First-principles data

CrCu₃ in Pm3̄m, No. 221, cell parameters taken from CrIr₃ by r²SCAN => average nearest-neighbor distance 2.696 angstrom, mean distance between the copper site and the 12 closest atoms 2.696 angstrom
HfTaNbN3 in P3m1, on the lattice of VTaNbN3 by GGA-PBEsol => average nearest-neighbor distance 2.136 angstrom, mean distance between the hafnium site and the 6 closest atoms 2.156 angstrom
half-Heusler VCoSb, up-up-down-down spin configuration by GGA-PBEsol => average nearest-neighbor distance 2.488 angstrom
WIr in Cmmm, No. 65, +3% shear, axes [001] and [100] by r²SCAN => average nearest-neighbor distance 2.666 angstrom, shortest bond length from Ir to its first coordination sphere 2.669 angstrom, distance from Ir to its farthest first-shell neighbor 2.802 angstrom
La₃Fe₂Ge₄ in C2/m, No. 12, +1.2% shear, axes [100] and [010] by GGA-PBEsol => average nearest-neighbor distance 2.585 angstrom, shortest bond length from Ge to its first coordination sphere 2.337 angstrom, distance from Ge to its farthest first-shell neighbor 2.370 angstrom
beta-cristobalite SiO₂ in I4̄2d, No. 122, +2.25% shear, axes [100] and [001] by HSE => average nearest-neighbor distance 1.609 angstrom, shortest bond length from Si to its first coordination sphere 1.609 angstrom, distance from Si to its farthest first-shell neighbor 1.610 angstrom
CsCrSO₆ in P312, No. 149, up-up-down spin configuration by GGA-PBEsol => average nearest-neighbor distance 1.840 angstrom
BaSr₃Pb₄Bi₄S₂ in Amm2, No. 38, cell parameters taken from BaSr₃Ca₄Bi₄S₂ by r²SCAN => average nearest-neighbor distance 2.970 angstrom, mean distance between the lead site and the 2 closest atoms 2.637 angstrom